pseudomorphic Si0.5Ge0.5 on Si(001), Ge vacancy (charge 0; 3.5 Å into the Si0.5Ge0.5 from the interface; nearest its centre are Si at 2.0 Å, Si at 2.0 Å and Ge at 2.1 Å) in a stack; PBEsol on HSE06 geometries (remark: atoms' shifts narrowly missed their lab check; one small model of the interface); change in Ge 2p binding energy on introducing the defect (initial-state model, 3-atom average at 3.9 Å from the defect centre) -0.07 eV; change in Si 2p binding energy on introducing the defect (initial-state model, 2-atom average at 3.9 Å from the defect centre) -0.09 eV; change in Ge 2p binding energy on introducing the defect (initial-state model, 2-atom average at 4.0 Å from the defect centre) -0.08 eV; defect-induced Si 2p core-level binding-energy shift without final-state effects, for an individual atom 4.0 Å from the defect centre -0.10 eV; defect-induced Si 2p core-level binding-energy shift without final-state effects, for an individual atom 4.5 Å from the defect centre 0.02 eV